Computed values

1. NbPt (space group Amm2): PBEsol lowest q = 0 optical phonon frequency ν_opt (minus sign if imaginary) 78.36 cm-1
2. PtAu₄ (space group I4/m), +1.5% (100) biaxial strain: PET-OMAD-S (machine-learned potential) lowest q = 0 optical phonon frequency ν_opt (minus sign if imaginary) 81.86 cm-1
3. MgSc₂SnN₄ (space group I4̄2m): HSE12s lowest q = 0 optical phonon frequency ν_opt (minus sign if imaginary) 204.1 cm-1
4. Nb2Ir3 (space group Immm): MACE-MPA-0 (machine-learned potential) lowest q = 0 optical phonon frequency ν_opt (minus sign if imaginary) 68.17 cm-1
5. La6IrO12 (space group R-3), +1.6% uniaxial strain along [0001]: r2SCAN lowest q = 0 optical phonon frequency ν_opt (minus sign if imaginary) 84.20 cm-1
6. MgTiPtZn (space group F4̄3m): HSE06 lowest q = 0 optical phonon frequency ν_opt (minus sign if imaginary) 99.15 cm-1
7. SrCdSi (space group P6₃/mmc): optPBE-vdW lowest q = 0 optical phonon frequency ν_opt (minus sign if imaginary) 37.14 cm-1
8. HgCd₃O₄ (space group Pmmm): PET-OMat-S (machine-learned potential) lowest q = 0 optical phonon frequency ν_opt (minus sign if imaginary) 59.94 cm-1
9. CdZn3Se4 (space group P-4m2): HSE06 lowest q = 0 optical phonon frequency ν_opt (minus sign if imaginary) 47.39 cm-1
10. Pt5S3Se5Te2 (space group P3m1), -3% biaxial strain in the (0001) plane, other dimensions held: rVV10 lowest q = 0 optical phonon frequency ν_opt (minus sign if imaginary) 16.47 cm-1
11. ScAlN₂ (space group I4₁/amd), at a pressure of 4 GPa: PBEsol lowest q = 0 optical phonon frequency ν_opt (minus sign if imaginary) 185.0 cm-1
12. MgCO₃ (space group P321), -2% uniaxial strain parallel to [0001]: PBEsol lowest q = 0 optical phonon frequency ν_opt (minus sign if imaginary) 129.1 cm-1, average lattice thermal conductivity at 300 K 9.807 W m-1 K-1, phonon thermal conductivity perpendicular to the c-axis at 300 K 10.27 W m-1 K-1, phonon thermal conductivity along the c-axis at 300 K 8.884 W m-1 K-1, Tr(κL)/3 at 300 K with zero isotopic mass variance 9.911 W m-1 K-1 [measured: unstrained MgCO3 (magnesite, R-3c): thermal conductivity = 5.83 W/(m K), thermal conductivity = 5.83 W/(m K) (polycrystal, 298 K), thermal conductivity = 5.84 W/(m K) (293 K)]
13. SnSe (space group P3m1), +2.4% (0001) biaxial strain: r2SCAN+rVV10 lowest q = 0 optical phonon frequency ν_opt (minus sign if imaginary) 139.8 cm-1
14. PtAu₂Zn₃ (space group P4/mmm): r2SCAN lowest q = 0 optical phonon frequency ν_opt (minus sign if imaginary) 45.46 cm-1
15. In4Al3Sb3As4 (space group R3m): PBEsol lowest q = 0 optical phonon frequency ν_opt (minus sign if imaginary) 23.79 cm-1
16. In4AsPSb2 (space group Cm), +2.4% shear strain between [010] and [100]: PET-OMat-S (machine-learned potential) lowest q = 0 optical phonon frequency ν_opt (minus sign if imaginary) 33.87 cm-1
17. WGe₂ (space group I4/mmm), +1% (001) biaxial strain: SevenNet-l3i5 (machine-learned potential) lowest q = 0 optical phonon frequency ν_opt (minus sign if imaginary) 111.2 cm-1
18. MgScPt (space group Cmcm), -1.5% biaxial strain in the (001) plane: PBEsol lowest q = 0 optical phonon frequency ν_opt (minus sign if imaginary) 63.74 cm-1
19. Rh₃Co (space group Pm3̄m): PET-OMat-S (machine-learned potential) lowest q = 0 optical phonon frequency ν_opt (minus sign if imaginary) 144.6 cm-1
20. Pd4AuSn (space group C2/m), +1.5% uniaxial strain along [001], other dimensions held: r2SCAN lowest q = 0 optical phonon frequency ν_opt (minus sign if imaginary) 90.02 cm-1
21. InAl3As2Sb2 (space group R3m): HSE06 lowest q = 0 optical phonon frequency ν_opt (minus sign if imaginary) 43.11 cm-1
22. GaAlSe3 (space group R3c): LDA lowest q = 0 optical phonon frequency ν_opt (minus sign if imaginary) 80.08 cm-1
23. Ta₂V₃Re (space group R3̄m): HSE06 lowest q = 0 optical phonon frequency ν_opt (minus sign if imaginary) 150.6 cm-1
24. Ba₃Mg₃AsP₂H₃ (space group R3): PBEsol lowest q = 0 optical phonon frequency ν_opt (minus sign if imaginary) 72.98 cm-1